- reaction Co(CH3CH(CH3)NCHCNCH(CH3)CH3)(iPr-dad)* → Co(iPr-dad)* + CH3CH(CH3)NCHCNCH(CH3)CH3* on Co/Si-terminated CoSi2(110), iPr-dad: 1,4-diisopropyl-1,4-diazabutadiene: rev-vdW-DF2 Co-N distance in the transition state (breaking bond) 2.30 Å, magnitude of the transition state's imaginary frequency (rigid slab) 55 cm-1, net Bader charge on the adsorbate in the transition state -2.74 e, zero-point correction to the forward barrier -0.14 eV
- splitting of surface-bound MoO₂I into surface-bound MoOI and one oxygen adatom on the molybdenum/silicon-terminated (110) face of tetragonal MoSi₂: rev-vdW-DF2 (remark: this method puts whole depositions too far uphill) reaction energy (each species adsorbed separately) -0.06 eV